Simulation summary

r2SCAN+rVV10 gives trigonal AgI6U (P-31m, no. 162) a ΔE to next VB (same spin) of 0.00 eV.
r2SCAN predicts that orthorhombic CoNi2Sc6 (Immm, no. 71) has a 3d orbital population per Sc atom (occupied states) of 1.9, a centre of gravity of the occupied Sc 3d states with respect to the Fermi energy of -1.39 eV, a 3d orbital population per Co atom (occupied states) of 7.9, a centre of gravity of the occupied Co 3d states with respect to the Fermi energy of -1.76 eV, a 3d orbital population per Ni atom (occupied states) of 8.9 and a centre of gravity of the occupied Ni 3d states with respect to the Fermi energy of -2.26 eV.
r2SCAN+rVV10 gives (O2)Bi2F7 (C2/m) a DOS(EF) (with SOC) of 0.46 per eV per atom.
r2SCAN predicts that AgNb(AsO4)2 (P-3m1) has an electric field gradient (EFG) Vzz at silver nuclei of -2.33 ×10²¹ V/m², an asymmetry parameter of the electric field gradient at Ag of 0.00, an electric field gradient (EFG) Vzz at niobium nuclei of 1.27 ×10²¹ V/m², an asymmetry parameter of the electric field gradient at Nb of 0.00, a Nb quadrupolar coupling magnitude of 9.83 MHz and a highest-frequency Nb NQR line of 1.64 MHz.
r2SCAN+SOC predicts that cubic InMnNiRh (F-43m, no. 216) has a Mn orbital moment for magnetization along the a axis of 0.013 μB, a Ni orbital moment for magnetization along the a axis of 0.038 μB and a Rh orbital moment for magnetization along the a axis of 0.022 μB.
r2SCAN predicts that hexagonal Ga3Ir2RuZr3 (P-62m, no. 189) has a formation energy of -0.9 eV/atom.
r2SCAN+rVV10 gives rhombohedral Cl6Ga2InY (R3, no. 146) an electron density-of-states effective mass of 6.4 mₑ, an effective density of states in the conduction band at room temperature of 4e+20 per cm³, an energy difference between the first and second conduction bands of 0.44 eV, a mh* of 3.0 mₑ, a hole density-of-states effective mass of 3.4 mₑ and a NV (300 K) of 1.6e+20 per cm³.
r2SCAN predicts that monoclinic NbTaTi3 (C2/m, no. 12) has a volume per atom of 18 Å³ per atom.
r2SCAN predicts that tetragonal Cu4RhSc5 (P4/mmm, no. 123) has a rigidity modulus of 44.4 GPa, an E of 117 GPa, a Poisson's coefficient ν of 0.31, a density ρ of 5.72 g/cm3, a bulk modulus of elasticity of 104 GPa and an elastic anisotropy index Aᵁ of 0.13.
r2SCAN predicts that monoclinic In4La3Mg2 (C2/m, no. 12) has an absorptive part ε2 of the interband dielectric function averaged from 800 to 2500 nm of 29.
r2SCAN predicts that monoclinic Cu2Ge4Sr3 (C2/m, no. 12) has a L* (CIELAB colour) of 71, a redness (a*) of -3, a b* value of 2 and a chroma (C*ab) of 3.
r2SCAN+rVV10 predicts that orthorhombic FeNiRb2S4 (Fddd, no. 70) has an energy above the convex hull of 54 meV per atom, a cohesive energy of the solid of 3.88 eV/atom and a density ρ of 3.37 g/cm3.